DFT (r2SCAN) predicts that a WTiO₄(100) slab in P2₁2₁2 (d_slab = 4.6 Å) has a surface energy σ of 1.3 J/m2.
hybrid DFT (HSE06) predicts that a BaSrPtO₃(100) slab in C2/m (d_slab = 19.4 Å) has a surface energy σ of 0.5 J/m2.
hybrid DFT (HSE06) gives a TeO₂(100) slab in Fdd2 (d_slab = 9.7 Å) a surface energy σ of 0.6 J/m2.
hybrid DFT (HSE06) predicts that a Hf₂CN(110) slab in P4/nmm (d_slab = 6.8 Å) (remark: doubtful: it includes the strain energy of another functional's geometry) has a surface energy σ of 1.7 J/m2.
PBEsol+D3 predicts that a Sr₄PbSe₅(100) slab in I4/m (d_slab = 14.7 Å) (remark: doubtful: it includes the strain energy of another functional's geometry) has a surface energy σ of 0.7 J/m2.
DFT (r2SCAN) predicts that a KAgF₃(100) slab in Pnma (d_slab = 12.3 Å) has a surface energy σ of 0.3 J/m2.
hybrid DFT (HSE06) predicts that a LiCdInSe₃(010) slab in Cm (d_slab = 6.3 Å) has a surface energy σ of 0.4 J/m2.
r2SCAN+SOC predicts that a MgRhCuSn(110) slab in F4̄3m (d_slab = 11.1 Å) (remark: doubtful: it includes the strain energy of another functional's geometry) has a surface energy σ of 1.0 J/m2.
hybrid DFT (HSE06) gives a SrCu₃(101̄0) slab in P6₃/mmc (d_slab = 10.8 Å) (remark: doubtful: it includes the strain energy of another functional's geometry) a surface energy σ of 1.1 J/m2.
optB88-vdW predicts that the (010) surface of BaMgAl2Si in Imm2 (9.2 Å film) (remark: doubtful: it includes the strain energy of another functional's geometry) has a surface energy σ of 0.9 J/m2.
DFT (PBEsol) predicts that the (11-20) surface of Ni3Fe in R-3m (6.2 Å film) has a surface energy σ of 2.7 J/m2.
MS-PBEl gives an Y₅Ag(110) slab in P4/mmm (d_slab = 5.0 Å) (remark: doubtful: it includes the strain energy of another functional's geometry) a surface energy σ of 0.9 J/m2.
PET-OMat-S (machine-learned potential) gives the (100) surface of Au2AgIn2 in Pmmn (9.2 Å film) a surface energy σ of 0.6 J/m2.
DFT (PBEsol) gives the (11-20) surface of Al5As3Sb2 in R3m (4.1 Å film) a surface energy σ of 0.6 J/m2.
PET-OMAD-S (machine-learned potential) gives an Y₃PBi₂(101̄0) slab in P3̄m1 (d_slab = 3.6 Å) a surface energy σ of 1.2 J/m2.
SOGGA gives a SrMg₂PtIn(100) slab in I4mm (d_slab = 10.9 Å) (remark: doubtful: it includes the strain energy of another functional's geometry) a surface energy σ of 0.9 J/m2.